Simulation summary

compound	system	method	remark	reactant adsorption energy before reaction (negative means binding) [eV]	reaction energy at infinite separation of both reactants and products [eV]	reaction energy before product desorption, relative to the separated reactants [eV]	desorption energy of the volatile product [eV]
Si(111) with one F bonded to every outermost Si atom	etch step (*Si)SiF3 + H(g) → *Si• + SiHF3(g) (H• breaking the last Si-Si back bond; once the site has reacted with 2 F2), lateral cell area of 1.15 nm²	r2SCAN+rVV10	not checked against measurements; an adsorbed atom starts beneath the surface	-0.04	-2.03	-2.40	0.37